Simulation summary

| Compound | Symmetry | System | Method | Result |
|---|---|---|---|---|
| orthorhombic Au4Rh3Pt2 | Fmm2 | - | r2SCAN | electron spin polarization in an energy window around EF -35.57 %; largest normal-mode wavenumber at the simulation cell's Brillouin-zone center 182.3 cm^-1; largest single-site spin moment (m_max) 0.969 μB; ΔE_mix vs. I4/mmm Pt5Au4 and I4/mmm Rh5Au4 -12.42 meV per atom |
| B2 AlCo | Pm-3m | +3% biaxial (111) strain at constant perpendicular cell length | r2SCAN | mean nearest-neighbor separation 2.445 angstrom; shortest bond length from Co to its first coordination sphere 2.445 angstrom; distance from cobalt to the furthest atom in its first coordination sphere 2.510 angstrom |